Simulation summary

crystal  system  functional  remark  result
rutile GeO2 (P42/mnm) with H on 2.08% of the O sites (1.5×10²¹ cm⁻³)  periodic array of neutral dopants, at the undoped r2SCAN lattice, no spin-orbit coupling  TASK on r²SCAN geometries  not checked against measurements; dopant states pin the Fermi level, so the carrier count is an estimate  Fermi level above the conduction band edge (undoped host with as many electrons in rigid bands) 0.693 eV; density of states at the Fermi level (undoped host with as many electrons in rigid bands) 1.4e+21 per eV per cm³
ZnO (P63mc) with P on 2.78% of the Zn sites (1.2×10²¹ cm⁻³)  periodic array of neutral dopants, at the undoped r2SCAN lattice, site symmetry m, no spin-orbit coupling  r²SCAN  not checked against measurements; another form is close in energy, and other methods may prefer it  Fermi level above the conduction band edge (undoped host with as many electrons in jellium) 1.222 eV
BP (F-43m) with Ge on 6.25% of the B sites (2.7×10²¹ cm⁻³)  periodic array of neutral dopants, at the undoped r2SCAN lattice, no spin-orbit coupling  r²SCAN  not checked against measurements  Fermi level above the conduction band edge (undoped host with as many electrons in jellium) 0.469 eV
Pb-substituted InAs (F-43m, 1.56% Pb occupancy on the In site, 2.8×10²⁰ cm⁻³)  ordered neutral dopants, r2SCAN+rVV10 lattice parameters of the pristine host, spin-orbit coupling neglected  LAK on r²SCAN geometries  not checked against measurements; the band is ill-defined, so it's taken as rigid; dopant states pin the Fermi level, so the carrier count is an estimate  Fermi level above the conduction band edge 0.564 eV
cubic In2O3 (space group Ia-3) in which Si replaces 1.56% of the In atoms (4.8×10²⁰ cm⁻³)  neutral impurity under periodic boundary conditions, site surrounded by 6 O, site-symmetry group -3, cell held at the undoped r2SCAN lattice, without spin-orbit coupling  LAK on r²SCAN geometries  not checked against measurements; another form is close in energy, and other methods may prefer it  Fermi level above the conduction band edge (undoped host with as many electrons in rigid bands) 0.813 eV; density of states at the Fermi level (undoped host with as many electrons in rigid bands) 1.1e+21 per eV per cm³
GaP (F-43m) with Se on 6.25% of the P sites (1.5×10²¹ cm⁻³)  periodic array of neutral dopants, at the undoped r2SCAN lattice, no spin-orbit coupling  r²SCAN  not checked against measurements; the sampled k-points may miss some valleys  Fermi level above the conduction band edge (undoped host with as many electrons in jellium) 0.313 eV
BAs (F-43m) with a substitutional germanium concentration of 1.1×10²¹ cm⁻³ (3.12% of the boron sublattice)  periodically repeated neutral dopants, lattice constants fixed at the undoped r2SCAN values, no SOC  LAK on r²SCAN geometries  not checked against measurements  Fermi level above the conduction band edge 0.265 eV
InGaZnO4 (R3m) with Ta on 11.1% of the Ga sites (1.4×10²¹ cm⁻³)  crystal with Ga and Zn in separate layers, periodic array of neutral dopants, at the undoped r2SCAN lattice, site symmetry m, no spin-orbit coupling  LAK on r²SCAN geometries  not checked against measurements; another form is close in energy, and other methods may prefer it  Fermi level above the conduction band edge (undoped host with as many electrons in rigid bands) 1.848 eV; density of states at the Fermi level (undoped host with as many electrons in rigid bands) 3.1e+21 per eV per cm³
AlP (F-43m) with Sn on 3.12% of the Al sites (7.6×10²⁰ cm⁻³)  periodic array of neutral dopants, at the undoped r2SCAN lattice, no spin-orbit coupling  HSE06 on r²SCAN geometries  not checked against measurements  Fermi level above the conduction band edge (undoped host with as many electrons in rigid bands) 0.363 eV; density of states at the Fermi level (undoped host with as many electrons in rigid bands) 3.6e+21 per eV per cm³
Zr_Ga-doped α-Ga2O3 (R-3c) at 3.12% Ga-site occupancy (1.3×10^21 cm^-3)  periodically repeated neutral dopants, lattice constants fixed at the undoped r2SCAN values, no SOC  TASK on r²SCAN geometries  not checked against measurements  Fermi level above the conduction band edge 1.150 eV
Hf-doped MgZnO2 (Pmc2₁) with 3.12% of the Mg sites replaced by Hf (6.6×10²⁰ cm⁻³)  long-range-ordered alloy, regularly spaced neutral dopants, constrained to the pristine r2SCAN cell, no SO coupling  TASK on r²SCAN geometries  not checked against measurements; the Fermi level is uncertain  Fermi level above the conduction band edge 1.036 eV
MgZnO2:Cl (space group Pmc2₁) with Cl substituting 6.25% of O, [Cl_O] = 2.6×10²¹ cm⁻³  ordered alloy, periodic array of neutral dopants, site beside 2 Mg and 2 Zn, at the undoped r2SCAN lattice, site symmetry m, no spin-orbit coupling  HSE06 on r²SCAN geometries  not checked against measurements; another form is close in energy, and other methods may prefer it  Fermi level above the conduction band edge 1.657 eV